DFT results

Q: What does r2SCAN give for LaYZnGa (space group F$\bar{4}$3m, No. 216)?
A: The modulus of rigidity (G) is 36.6 GPa, the modulus of elasticity in tension is 91.3 GPa, the Poisson's ratio ν is 0.25, the mass per unit volume is 6.08 g/cm3, the incompressibility K is 60.3 GPa and the universal anisotropy index A^U is 0.54.

Task: estimate the r²SCAN+rVV10 result for Tl$_{3}$AgTe$_{2}$ (space group P2$_{1}$/c, No. 14).
Answer: electron density-of-states effective mass 0.20 m0, electron effective density of states (Nc) at 300 K 2.2e+18 cm^-3, energy difference between the first and second conduction bands 0.38 eV, m$_{h}$ 0.68 m0, DOS effective mass m*$_{DOS}$ (holes) 1.3 m0 and effective density of states at the valence band edge at 300 K 3.7e+19 cm^-3

Task: estimate the r²SCAN+U result for Ba6ZnMn2Cl6F12 (space group P-3).
Answer: effective mass of conduction electrons within the a–b plane 1.1 m0 and electron m* (∥ c) 0.91 m0

Q: What does HSE06 give for anti-K2NiF4-type Sr$_{4}$P$_{2}$O?
A: The computed minimum direct energy gap is 1.97 eV and the computed fundamental gap including spin–orbit effects is 1.91 eV.

Task: estimate the r²SCAN+U result for InGaTiF$_{6}$ (space group C2, No. 5).
Answer: minimum titanium–fluorine bond distance d$_{min}$ 1.86 Å, minimum gallium–fluorine bond distance d$_{min}$ 2.10 Å and minimum indium–fluorine bond distance d$_{min}$ 2.36 Å

Q: What does r2SCAN give for CaIrGa$_{3}$ (space group I4mm, No. 107)?
A: The minimum iridium–gallium bond distance d$_{min}$ is 2.41 Å and the minimum calcium–gallium bond distance d$_{min}$ is 3.19 Å.

Q: What does r²SCAN+rVV10 give for C14H14CoN2O8 (space group P-1)?
A: The mean Bader charge on nitrogen atoms is -0.75 e, the mean Bader charge on hydrogen atoms is 0.28 e, the mean Bader charge on cobalt atoms is 1.46 e, the mean Bader charge on carbon atoms is 0.36 e and the mean Bader charge on oxygen atoms is -1.12 e.

Q: What does r²SCAN+rVV10 give for C$_{15}$H$_{16}$ClCuN$_{3}$O$_{2}$ (space group P$\bar{1}$, No. 2)?
A: The Cu-site V$_{zz}$ is -9.86 ×10²¹ V/m², the η$_{Q}$(Cu) is 0.33, the Cu quadrupolar coupling magnitude is 52.5 MHz, the frequency of the uppermost Cu NQR line is 26.7 MHz, the Cl-site V$_{zz}$ is 11.4 ×10²¹ V/m² and the η$_{Q}$(Cl) is 0.16.